DFT results

[r2SCAN] Ge₆PtSc₂ (1 5 1) (space group Cmmm, orthorhombic): WF = 4.43 eV
[r2SCAN+rVV10] BaSe3S4 (space group P3): atomic volume = 27.7 Å^3/atom
[r2SCAN+rVV10] InLaS₄Sr (space group Pnma, orthorhombic): enthalpy of formation = -1.89 eV per atom
[PBEsol] Cs₂Cu₁₀Na₁₀Pt₁₃ (space group C2/m, monoclinic): magnetization M = 0.00 μ_B/atom
[r2SCAN] α-PdSn₂ (1 0 2): WF = 4.43 eV
[r2SCAN] La₂Si (101̄0) (space group P6̄2m, hexagonal): WF = 2.68 eV
[r2SCAN+rVV10] MgSe₅Sn₂ (space group P2/c, monoclinic): atomic volume = 25.5 Å^3/atom
[r2SCAN] Zr3CN2 (space group I4/mmm): G-modulus = 176 GPa, Young's modulus of elasticity = 429 GPa
[r2SCAN] HfTa2Fe2CuInSb2 (space group Imm2), (100) surface, no spin: γ_surf = 2.03 J/m²
[HSE06] FeMg₅O₈Si (space group Immm, orthorhombic): theoretical band gap E_g = 3.63 eV
[r2SCAN] AgNb₃O₂₈ReY₁₁ (1 1 1̄) (space group P1, triclinic): γ_surf = 1.10 J/m²
[r2SCAN] AgAuS₃Te (space group P2₁/m, monoclinic): magnetization M = 0.00 μ_B/atom